Calculated properties

PtSnSe in Pca21 / optB88-vdW / mean electron effective mass 0.16 electron masses
delafossite silver indium oxide in R3̄m, mercury incorporated on the indium sublattice, 1/7 substitution / PBEsol (remark: doubtful) / net spin moment of the cell 0.964 μB
corundum-type gallium oxide, mercury incorporated on the gallium sublattice, 1/16 substitution / r2SCAN / net spin moment of the cell 1 μB / largest spin moment on one atom 0.189 μB
Ta₃Ir in Pm3̄n, manganese incorporated on the tantalum sublattice, 1/24 substitution / PET-OMat-S (machine-learned potential) / substitution energy 0.62 eV
trirutile zinc tantalate / HSE06 / calculated widest gap near the Fermi level 4.503 eV / calculated gap between filled and empty levels 4.503 eV [lab value: ZnTa2O6 (Pbcn): band gap 4.36 eV]
CuSn4 in P4/nbm / PBEsol / density of states within about 0.2 eV of the Fermi level 0.423 states/eV per atom
Hf2Zr3Rh3 in Immm, (100) surface, 8.5 Å film / PBEsol / mean distance to the nearest neighbour 2.619 Å / distance between the film's outermost nuclei 6.801 Å / shortest distance between two atoms 2.523 Å
Ru₂GaB in C2/c, platinum incorporated on the ruthenium sublattice, 1/12 substitution / r²SCAN+SOC (remark: doubtful: it includes the strain energy of another functional's geometry) / substitution energy 0.30 eV
LiNiSO₄F in P1̄, manganese incorporated on the lithium sublattice, 1/4 substitution / PBEsol (remark: doubtful: the moment doesn't fit the electron count, so bands are partly filled on this k-mesh) / net spin moment of the cell 4.987 μB / largest spin moment on one atom 4.182 μB
ordered Cd₀.₅Hg₀.₅Te in I4̄2d, (110) surface, 6.9-Å-thick slab / HSE06 / surface energy 0.20 J/m²
Rb₂PdH₄ in I4/mmm, (100) surface, 15.0-Å-thick slab / AM05 / ionization potential 4.25 eV
Sr₂Rh₄Ga₃Sn in P4̄m2, neutral tin-on-gallium antisite (5-fold site), relative to the pure elements, supercell of 30 atoms / PBEsol / formation energy 0.04 eV